We ran r²SCAN+rVV10 on the reaction P=O + HCl → P(Cl)-OH of one molecule with one P=O bond in phosphosilicate glass (PSG) with P:Si = 1:8 (Si₃₂P₄O₇₄ model) (at one 1.45 Å bond picked for a low transition state and for a low product, with the attacked P bonded to 4 O, and the double bond's O to 1 P, at the transition state) (remark: the glass is a bond-switching model; a higher saddle may lie on the way) and found that its QTAIM charge of the attacked P center is 3.76 e, its net charge of the double-bond O atom (Bader partitioning) is -1.42 e, its net atomic charge of the molecule's Cl from Bader analysis is -0.70 e and its AIM charge on the hydrogen atom being transferred is 0.67 e.